Relaxed structures from a DFT study of the reaction Sc(Me-amd)Cp2* → Sc(Me-amd)(Cp)* + (Cp)* on Al/Sc-terminated Al3Sc(111) precovered with 2.0 (Cp) per nm²

They can include metastable forms and reference structures, such as a clean host or a free molecule. Learned potentials proposed many of the starting structures, and made any amorphous part.

A slab (Al84C20H20Sc28), relaxed in rev-vdW-DF2 with the first 56 atoms held:
152
Lattice="15.3199 0 0 -7.66 13.2674 0 0 0 27.5" pbc="T T F"
Sc 0 0 6
Al 7.66 0 6
Al 2.736 0.948 6
Al 10.396 0.948 6
Sc 5.471 1.895 6
Al 13.131 1.895 6
Al 0.547 2.843 6
Al 8.207 2.843 6
Al 3.283 3.791 6
Sc 10.943 3.791 6
Al -1.641 4.738 6
Al 6.019 4.738 6
Sc 1.094 5.686 6
Al 8.754 5.686 6
Al -3.83 6.634 6
Al 3.83 6.634 6
Al -1.094 7.581 6
Sc 6.566 7.581 6
Al 1.641 8.529 6
Al 9.301 8.529 6
Sc -3.283 9.477 6
Al 4.377 9.477 6
Al -0.547 10.424 6
Al 7.113 10.424 6
Al -5.471 11.372 6
Sc 2.189 11.372 6
Al -2.736 12.32 6
Al 4.924 12.32 6
Al 6.019 0.316 8.364
Al 13.678 0.316 8.364
Al 1.094 1.264 8.364
Sc 8.754 1.264 8.364
Al 3.83 2.211 8.364
Al 11.49 2.211 8.364
Sc -1.094 3.159 8.364
Al 6.566 3.159 8.364
Al 1.641 4.107 8.364
Al 9.301 4.107 8.364
Sc 4.377 5.054 8.364
Al 12.037 5.054 8.364
Al -0.547 6.002 8.364
Al 7.113 6.002 8.364
Al 2.189 6.95 8.364
Sc 9.848 6.95 8.364
Al -2.736 7.897 8.364
Al 4.924 7.897 8.364
Sc 0 8.845 8.364
Al 7.66 8.845 8.364
Al -4.924 9.793 8.364
Al 2.736 9.793 8.364
Al -2.189 10.74 8.364
Sc 5.471 10.74 8.364
Al 0.547 11.688 8.364
Al 8.207 11.688 8.364
Sc -4.377 12.636 8.364
Al 3.283 12.636 8.364
Sc 12.041 0.63 10.724
Al -0.556 1.612 10.745
Sc 2.185 2.523 10.714
Sc 7.652 4.43 10.724
Sc -2.186 6.319 10.71
Al 5.441 6.302 10.75
Sc 3.28 8.223 10.722
Sc 8.757 10.107 10.73
Sc -1.084 12.011 10.713
Al -5.979 12.948 10.749
Al 1.638 12.982 10.744
Al 4.387 0.651 10.812
Al 7.104 1.584 10.81
Al 9.869 2.54 10.797
Al 4.93 3.465 10.805
Al 12.572 3.474 10.807
Al 0.021 4.435 10.807
Al 2.725 5.382 10.807
Al 10.397 5.351 10.819
Al 0.551 7.262 10.821
Al 8.251 7.255 10.759
Al -4.37 8.222 10.828
Al -1.663 9.18 10.812
Al 6.007 9.197 10.768
Al 1.061 10.079 10.764
Al -3.824 11.05 10.812
Al 3.872 11.051 10.773
Al 6.542 11.974 10.773
Al 8.271 2.789 13.033
Al 3.322 3.853 13.046
Al -1.603 4.679 13.039
Sc 6.558 7.597 13.047
Sc 2.201 11.369 13.05
Sc 7.656 13.263 13.048
Al 10.345 0.875 13.122
Al 13.233 1.87 13.108
Al 5.981 4.832 13.129
Al 3.898 6.636 13.14
Al 11.427 6.62 13.083
Al -1.09 7.671 13.072
Al 9.232 8.456 13.119
Al 1.611 8.617 13.133
Al -5.504 11.477 13.114
Al -2.796 12.349 13.054
Al 0.08 13.251 13.137
Al 2.702 0.919 13.171
Al 0.51 2.8 13.156
Al 8.742 5.728 13.204
Al -0.509 10.428 13.195
Al 4.387 9.493 13.293
Al 7.093 10.431 13.292
Al 4.931 12.304 13.293
Sc 5.503 1.919 13.571
Sc 10.981 3.74 13.611
Sc 1.097 5.713 13.584
Sc -3.356 9.497 13.604
H 11.774 1.337 15.718
C 11.461 2.381 15.714
C 6.578 2.734 15.725
C -4.813 9.603 15.699
H 9.419 9.661 15.703
C 6.613 1.312 15.785
C 4.41 1.974 15.849
C 10.124 2.848 15.832
C 5.22 3.14 15.775
H 7.428 3.41 15.76
H -1.913 3.472 15.801
C 12.322 3.51 15.768
H 4.889 4.173 15.84
C 2.035 5.028 15.843
C -0.115 5.832 15.802
C 2.102 6.447 15.794
C 0.771 6.944 15.777
H 0.489 7.994 15.831
C -4.038 8.417 15.808
C -3.925 10.711 15.766
H -4.238 11.751 15.804
H 7.503 0.69 15.861
C 5.277 0.847 15.86
H 9.249 2.211 15.914
C 10.156 4.262 15.943
C 0.671 4.649 15.85
C 11.518 4.67 15.902
H -1.198 5.88 15.875
H 3.004 7.052 15.871
H 10.867 7.415 15.873
C -2.676 8.79 15.931
C -2.603 10.21 15.902
H 3.329 1.946 15.972
H 0.301 3.631 15.958
H 2.874 4.351 15.957
H 11.887 5.68 16.045
H -1.7 10.802 16.04
H -2.679 13.08 15.996
H 9.302 4.916 16.106
H -1.84 8.116 16.099
